Calculated properties

Crystal	Space group	Case	Functional	Result
MgPd5	Cmmm	-1.2% biaxial strain in the (001) plane	PET-MAD-S 1.6 (machine-learned potential)	softest optical mode frequency at q = 0 (negative if unstable) 116.7 cm⁻¹
orthorhombic AlIn5P6	Pmm2, orthorhombic	-	r²SCAN	CBM effective mass 0.11 mₑ